Calculated properties

isolated Au⁰–Tl⁰ atom pair, lowest-lying state found, rV(r)/(Z_1Z_2) in atomic units | scalar-relativistic r²SCAN (remark: not checked against measurements) | φ(r = 0.45 Å) 0.0405 | φ(r = 0.5 Å) 0.0314 | φ(r = 0.6 Å) 0.0198 | φ(r = 0.7 Å) 0.0131 | φ(r = 0.8 Å) 0.00882 | φ(r = 0.9 Å) 0.00606
isolated Si⁰–Lu⁰ atom pair, lowest-lying state found, rV(r)/(Z_1Z_2) in atomic units | scalar-relativistic r²SCAN (remark: not checked against measurements) | φ(r = 1.2 Å) 0.00399 | φ(r = 1.3 Å) 0.00276 | φ(r = 1.4 Å) 0.00190 | φ(r = 1.5 Å) 0.00129 | φ(r = 1.6 Å) 0.000847 | φ(r = 1.8 Å) 0.000267
isolated Nb⁰–La⁰ atom pair, lowest-lying state found, rV(r)/(Z_1Z_2) in atomic units | scalar-relativistic r²SCAN (remark: not checked against measurements; r2SCAN's free La atom has a configuration that isn't the lowest in CCSD(T)) | φ(r = 1.1 Å) 0.00548 | φ(r = 1.2 Å) 0.00390 | φ(r = 1.3 Å) 0.00272 | φ(r = 1.4 Å) 0.00183 | φ(r = 1.5 Å) 0.00119 | φ(r = 1.6 Å) 0.000723
an isolated pair of neutral Ni and Ag atoms, lowest electronic state found, the interaction energy over the bare nuclei's repulsion | scalar-relativistic r²SCAN (remark: not checked against measurements) | φ(r = 2.2 Å) -0.000188
an isolated pair of neutral Ne and Nb atoms, lowest electronic state found, the interaction energy over the bare nuclei's repulsion | scalar-relativistic r²SCAN (remark: not checked against measurements) | φ(r = 1.8 Å) 0.000608 | φ(r = 2 Å) 0.000242 | φ(r = 2.2 Å) 9.18e-05 | φ(r = 2.4 Å) 3.46e-05 | φ(r = 2.6 Å) 1.3e-05
isolated Ga⁰–Y⁰ atom pair, lowest-lying state found, rV(r)/(Z_1Z_2) in atomic units | scalar-relativistic r²SCAN (remark: not checked against measurements) | φ(r = 1.3 Å) 0.00300 | φ(r = 1.4 Å) 0.00215 | φ(r = 1.5 Å) 0.00153 | φ(r = 1.6 Å) 0.00109 | φ(r = 1.8 Å) 0.000523 | φ(r = 2 Å) 0.000184
an isolated pair of neutral Ca and Hf atoms, lowest electronic state found, the interaction energy over the bare nuclei's repulsion | scalar-relativistic r²SCAN (remark: not checked against measurements; lacks spin-orbit coupling, which matters here) | φ(r = 1 Å) 0.00674 | φ(r = 1.1 Å) 0.00482 | φ(r = 1.2 Å) 0.00346 | φ(r = 1.3 Å) 0.00249 | φ(r = 1.4 Å) 0.00179 | φ(r = 1.5 Å) 0.00127
isolated O⁰–Hf⁰ atom pair, lowest-lying state found, rV(r)/(Z_1Z_2) in atomic units | scalar-relativistic r²SCAN (remark: not checked against measurements; lacks spin-orbit coupling, which matters here) | φ(r = 1.4 Å) -0.000656 | φ(r = 1.5 Å) -0.00121
an isolated pair of neutral Sr and Cs atoms, lowest electronic state found, the interaction energy over the bare nuclei's repulsion | scalar-relativistic r²SCAN (remark: not checked against measurements) | φ(r = 0.8 Å) 0.0166 | φ(r = 0.9 Å) 0.0121 | φ(r = 1 Å) 0.00914 | φ(r = 1.1 Å) 0.00704 | φ(r = 1.2 Å) 0.00546 | φ(r = 1.3 Å) 0.00424
isolated V⁰–Xe⁰ atom pair, lowest-lying state found, rV(r)/(Z_1Z_2) in atomic units | scalar-relativistic r²SCAN (remark: not checked against measurements) | φ(r = 0.3 Å) 0.133 | φ(r = 0.35 Å) 0.105 | φ(r = 0.4 Å) 0.0842 | φ(r = 0.45 Å) 0.0689 | φ(r = 0.5 Å) 0.0561 | φ(r = 0.6 Å) 0.0368
isolated Cd⁰–Ir⁰ atom pair, lowest-lying state found, rV(r)/(Z_1Z_2) in atomic units | scalar-relativistic r²SCAN (remark: not checked against measurements; lacks spin-orbit coupling, which matters here) | φ(r = 1.1 Å) 0.00374 | φ(r = 1.2 Å) 0.00264 | φ(r = 1.3 Å) 0.00185 | φ(r = 1.4 Å) 0.00129 | φ(r = 1.5 Å) 0.000899 | φ(r = 1.6 Å) 0.000618
isolated W⁰–Bi⁰ atom pair, lowest-lying state found, rV(r)/(Z_1Z_2) in atomic units | scalar-relativistic r²SCAN (remark: not checked against measurements) | φ(r = 1 Å) 0.00407 | φ(r = 1.1 Å) 0.00289
isolated Br⁰–Sb⁰ atom pair, lowest-lying state found, rV(r)/(Z_1Z_2) in atomic units | scalar-relativistic r²SCAN (remark: not checked against measurements) | φ(r = 0.3 Å) 0.123 | φ(r = 0.35 Å) 0.0980 | φ(r = 0.4 Å) 0.0787 | φ(r = 0.45 Å) 0.0624 | φ(r = 0.5 Å) 0.0503 | φ(r = 0.6 Å) 0.0345
an isolated pair of neutral As and La atoms, lowest electronic state found, the interaction energy over the bare nuclei's repulsion | scalar-relativistic r²SCAN (remark: not checked against measurements) | φ(r = 0.7 Å) 0.0227 | φ(r = 0.8 Å) 0.0156 | φ(r = 0.9 Å) 0.0109 | φ(r = 1 Å) 0.00788
an isolated pair of neutral Ba and Re atoms, lowest electronic state found, the interaction energy over the bare nuclei's repulsion | scalar-relativistic r²SCAN (remark: not checked against measurements) | φ(r = 0.4 Å) 0.0581 | φ(r = 0.45 Å) 0.0453 | φ(r = 0.5 Å) 0.0362 | φ(r = 0.6 Å) 0.0239 | φ(r = 0.7 Å) 0.0161 | φ(r = 0.8 Å) 0.0109
isolated Ge⁰–Cs⁰ atom pair, lowest-lying state found, rV(r)/(Z_1Z_2) in atomic units | scalar-relativistic r²SCAN (remark: not checked against measurements) | φ(r = 0.3 Å) 0.122 | φ(r = 0.35 Å) 0.0967 | φ(r = 0.4 Å) 0.0771 | φ(r = 0.45 Å) 0.0610 | φ(r = 0.5 Å) 0.0491 | φ(r = 0.6 Å) 0.0334
an isolated pair of neutral Cd and Cs atoms, lowest electronic state found, the interaction energy over the bare nuclei's repulsion | scalar-relativistic r²SCAN (remark: not checked against measurements) | φ(r = 3.75 Å) -7.95e-06
isolated He⁰–Ag⁰ atom pair, lowest-lying state found, rV(r)/(Z_1Z_2) in atomic units | scalar-relativistic r²SCAN (remark: not checked against measurements) | φ(r = 0.07 Å) 0.568 | φ(r = 0.1 Å) 0.471 | φ(r = 0.125 Å) 0.406 | φ(r = 0.15 Å) 0.353 | φ(r = 0.2 Å) 0.278 | φ(r = 0.25 Å) 0.226
isolated Te⁰–W⁰ atom pair, lowest-lying state found, rV(r)/(Z_1Z_2) in atomic units | scalar-relativistic r²SCAN (remark: not checked against measurements) | φ(r = 0.9 Å) 0.00763 | φ(r = 1 Å) 0.00541
isolated Ge⁰–Lu⁰ atom pair, lowest-lying state found, rV(r)/(Z_1Z_2) in atomic units | scalar-relativistic r²SCAN (remark: not checked against measurements) | φ(r = 2.4 Å) -0.000166
an isolated pair of neutral Mg and Ga atoms, lowest electronic state found, the interaction energy over the bare nuclei's repulsion | scalar-relativistic r²SCAN (remark: not checked against measurements) | φ(r = 1.1 Å) 0.00807 | φ(r = 1.2 Å) 0.00599 | φ(r = 1.3 Å) 0.00453 | φ(r = 1.4 Å) 0.00346 | φ(r = 1.5 Å) 0.00265 | φ(r = 1.6 Å) 0.00201
isolated Na⁰–Sb⁰ atom pair, lowest-lying state found, rV(r)/(Z_1Z_2) in atomic units | scalar-relativistic r²SCAN (remark: not checked against measurements) | φ(r = 0.5 Å) 0.0669 | φ(r = 0.6 Å) 0.0462 | φ(r = 0.7 Å) 0.0333 | φ(r = 0.8 Å) 0.0245 | φ(r = 0.9 Å) 0.0174 | φ(r = 1 Å) 0.0121
an isolated pair of neutral F and Ar atoms, lowest electronic state found, the interaction energy over the bare nuclei's repulsion | scalar-relativistic r²SCAN (remark: not checked against measurements) | φ(r = 0.1 Å) 0.511 | φ(r = 0.125 Å) 0.448 | φ(r = 0.15 Å) 0.397 | φ(r = 0.2 Å) 0.312 | φ(r = 0.25 Å) 0.246 | φ(r = 0.3 Å) 0.196
an isolated pair of neutral Zr and Lu atoms, lowest electronic state found, the interaction energy over the bare nuclei's repulsion | scalar-relativistic r²SCAN (remark: not checked against measurements) | φ(r = 0.8 Å) 0.0112 | φ(r = 0.9 Å) 0.00765 | φ(r = 1 Å) 0.00522